Calculated properties

Calculations on Na4NiRuO6 (space group C2) with r2SCAN+U yield a distance to the next valence band of its spin of 0.01 eV. With r2SCAN+rVV10, we obtain for the 119Sn Mössbauer spectrum of Tl2BaSn2S4 (space group C2/m) an isomer shift against CaSnO3 or SnO2 (Sn) of 2.55 mm/s, a quadrupole splitting (Sn) of 1.03 mm/s, a field gradient Vzz (Sn) of -12.3 ×10²¹ V/m² and a field gradient's asymmetry (Sn) of 0.24. With r2SCAN+rVV10, we obtain for C26H30N8O6S2 (space group P-1) a volume of 9.3 Å³/atom. With r2SCAN+rVV10, we obtain for Rb2Ac2USe6 (space group C2/m) an energy above hull of 60 meV/atom, a cohesive energy of 4.77 eV/atom, a density of 5.43 g/cm³ and a formation energy with spin-orbit coupling of -1.904 eV/atom. With r2SCAN+rVV10 shifted to the HSE06 gap, we obtain for C16H18ClNO (space group P-1) an onset of direct absorption at 1 per μm of 3.95 eV, a computed onset above band gap of 0.03 eV, an onset of direct absorption at 10 per μm of 4.39 eV, a direct absorption at 589 nm of 0.00 per μm and an efficiency of an ideal solar cell 0.5 μm thick by direct absorption of 0.0 %. With r2SCAN, we obtain for barium gold arsenide (Ba2Au3As) (space group Fmmm, #69) a volume of 28.1 Å³/atom. With r2SCAN, we obtain for Mg2Ni2Cu (space group P4/mbm) a volume of 14.2 Å³/atom. With r2SCAN, we obtain for GdPtSi (space group I41md) a mean Bader basin volume (Gd) of 17.2 Å³, a mean Bader basin volume (Pt) of 27.5 Å³ and a mean Bader basin volume (Si) of 16.5 Å³.